First-principles data

## monoclinic Sm2NdCs3Te6 [C2/m]
r2SCAN+rVV10 shifted to the HSE06 gap results
refractive index at 589 nm normal to the ab plane: 2.64
refractive index for 589 nm light polarised parallel to the b-axis: 2.89
refractive index along the a axis at 589 nm: 2.89

## monoclinic Ta2Ba4O9 [C2/c]
r2SCAN shifted to the HSE06 gap results
refractive index approximately perpendicular to (001) at a wavelength of 589 nm: 1.99
real part of the refractive index at 589 nm with the electric field 8° off the a axis: 2.02
refractive index for 589 nm light polarised parallel to the b-axis: 2.03

## tetragonal PdLa2O2 [I4/mmm]
r2SCAN shifted to the HSE06 gap results
n_o(589 nm): 1.70
n (E ∥ c, λ = 589 nm): 3.74

## monoclinic CdBr [C2/m]
r2SCAN+rVV10 shifted to the HSE06 gap results
refractive index approximately perpendicular to (001) at a wavelength of 589 nm: 2.28
refractive index for 589 nm light polarised parallel to the b-axis: 2.34
real part of the refractive index at 589 nm with the electric field 7° off the a axis: 2.69

## calcite calcium carbonate [R-3c]
r2SCAN shifted to the HSE06 gap results
n_o(589 nm): 1.68
n (E ∥ c, λ = 589 nm): 1.51
measured: refractive index = 1.68 (calcite, at 431 nm, in the basal plane), refractive index = 1.486 (calcite, single crystal, at 589 nm, along c, typical value)

## KAgP2O6 [P21/c]
r2SCAN shifted to the HSE06 gap results
589 nm refractive index for polarization 13° off the c-axis: 1.60
refractive index for 589 nm light polarised parallel to the b-axis: 1.60
real part of the refractive index at 589 nm with the electric field 18° off the a axis: 1.62

## monoclinic C12H14Br2I4N2Pb [P21/c]
r2SCAN+rVV10 shifted to the HSE06 gap results
refractive index for 589 nm light polarised parallel to the b-axis: 1.99
589 nm refractive index for polarization 30° off the c-axis: 2.14
real part of the refractive index at 589 nm with the electric field 40° off the a axis: 2.22

## Ag3GeF7 [Cm]
r2SCAN shifted to the HSE06 gap results
n(589 nm) for E ⊥ bc: 1.64
refractive index for 589 nm light polarised parallel to the b-axis: 1.71
n (E ∥ c, λ = 589 nm): 1.75

## orthorhombic barium tetrafluorostannate [Cmcm]
r2SCAN shifted to the HSE06 gap results
refractive index along the a axis at 589 nm: 1.64
refractive index for 589 nm light polarised parallel to the b-axis: 1.61
n (E ∥ c, λ = 589 nm): 1.68

## monoclinic VK2Cl4F2 [C2/m]
r2SCAN+U shifted to the HSE06 gap results
real part of the refractive index at 589 nm with the electric field 48° off the a axis: 1.74
589 nm refractive index for polarization 40° off the c-axis: 1.86
refractive index for 589 nm light polarised parallel to the b-axis: 1.86

## monoclinic NiCdKCl6 [C2]
r2SCAN+U+rVV10 shifted to the HSE06 gap results
real part of the refractive index at 589 nm with the electric field 22° off the a axis: 1.49
refractive index for 589 nm light polarised parallel to the b-axis: 1.97
589 nm refractive index for polarization 19° off the c-axis: 1.76

## monoclinic VZrO4 [C2/m]
r2SCAN+U shifted to the HSE06 gap results
real part of the refractive index at 589 nm with the electric field 9° off the a axis: 2.04
refractive index for 589 nm light polarised parallel to the b-axis: 2.11
refractive index approximately perpendicular to (001) at a wavelength of 589 nm: 2.23

## triclinic C12H8Cl2N2O5 [P-1]
r2SCAN+rVV10 shifted to the HSE06 gap results
589 nm refractive index for polarization 46° off the c-axis: 1.54
real part of the refractive index at 589 nm with the electric field 33° off the a axis: 2.02
principal refractive index at 589 nm (23° from b): 2.09

## rhombohedral FeZn4Se5 [R3m]
r2SCAN shifted to the HSE06 gap results
n_o(589 nm): 2.48
n (E ∥ c, λ = 589 nm): 2.42

## monoclinic strontium orthoborate [C2/m]
r2SCAN shifted to the HSE06 gap results
589 nm refractive index for polarization 5° off the c-axis: 1.69
refractive index for 589 nm light polarised parallel to the b-axis: 1.73
refractive index at 589 nm nearly normal to the bc plane: 1.75

## trigonal Au3KS2 [P-3m1]
r2SCAN+rVV10 shifted to the HSE06 gap results
n_o(589 nm): 3.07
n (E ∥ c, λ = 589 nm): 2.58